First-principles data

With DFT (r2SCAN), we obtain for C_{Se} in ordered Mg0.125Zn0.875Se (F-43m) (ordered alloy, 16e site, 3 Zn + 1 Mg neighbours at a mean 2.47 Å) a nearest-neighbour C–Zn distance, charge state -2 of 1.94 Å and a carbon displacement from the lattice site in the -2 charge state of 0.09 Å.